[HSE06] hexagonal La₂PtPdP₂ in P6̄m2: ΔHf = -1.6 eV atom⁻¹
[HSE06] BeAg2SnSe4 in I-42m, on the lattice of BeAg2SnS4: calculated band gap = 0.9 eV
[HSE06] trigonal HfTi₂Zn₃ in P3̄m1: calculated band gap = 0.0 eV
[PBEsol] monoclinic Ni₂Ga₂Si in C2/m: mean density of states in a window of roughly ±0.4 eV centred on EF = 0.279 states/eV per atom, ω_max(Γ) of the simulation cell = 378.8 cm⁻¹
[HSE06] PtCuAl in P-3m1: volume = 14 Å3/atom
[r2SCAN+D3(BJ)] tetragonal B₇NSb₆ in I4̄m2: mean density of states in a window of roughly ±0.4 eV centred on EF = 0.058 states/eV per atom
[r2SCAN+D3(BJ)] orthorhombic Zr₂TeSe in Imma: ΔHf = -1.2 eV atom⁻¹
[PBEsol] tetragonal LaPtGe₃ in I4mm, +1.5% uniaxial strain along [001]: mean density of states in a window of roughly ±0.2 eV centred on EF = 0.271 states/eV per atom, strain energy Es = 1.587 meV/atom, σ (uniaxial, tension positive) = 1.594 GPa
[MACE-MPA-0 (machine-learned potential)] hexagonal Li₅Pt in P6̄2m: ΔHf = -0.3 eV atom⁻¹
[LDA] orthorhombic H₅NBr₂ in Imm2, at 6 GPa: min. optical phonon freq. at Γ (imag. as negative) = 96.61 cm⁻¹
[r2SCAN+rVV10+SOC] trigonal MgTlBiCl₆ in P312, +1.2% biaxial strain in the (11-20) plane: volume = 30 Å3/atom
[PBEsol+D3(BJ)] GaPSiTe in P3m1 (remark: doubtful: it relaxed to a cell whose proportions differ from the given one's by over 8%): ΔHf = -0.1 eV atom⁻¹